With r2SCAN+rVV10, we obtain for an O atom (in H2O2Zr; bonded to H and Zr, and to Hf of the surface) of the adsorbed product of the step O-H* + O-Zr(OH)3* → (O)2Zr(OH)2* + H2O (earlier: ZrCl4 binds at O-H and loses Cl as HCl, then H2O replaces the grafted group's Cl with OH, releasing HCl (three times)) on hydroxylated monoclinic HfO2(-111) surface (2.3 terminal OH/nm², 2.3 bridging OH/nm²) (surface coverage 0.76 nm⁻²) (remark: the product may have lower forms) a bond distance R(O–H) of 0.97 angstrom, a bond distance R(O–Zr) of 2.08 angstrom, an O–Hf bond length to the surface of 2.27 angstrom and a vertical position with respect to the top non-H surface atom prior to adsorption of 0.6 angstrom.